bare GaN(10-10), surface N atom (bonded to 3 Ga, and to Ga of the adsorbate; level with the adsorbate-free surface's top heavy atom; one of 2 alike) beside reacted GaMe3 (split into CH3Ga (on Ga and N) and 2 × CH3 (on Ga)), coverage 1.01 per nm² | r²SCAN+rVV10 (remark: other products may be lower) | smallest bonded N–Ga distance 1.94 angstrom | length of the longest nitrogen–gallium bond 2.02 angstrom | d(N–Ga_ads) 1.95 angstrom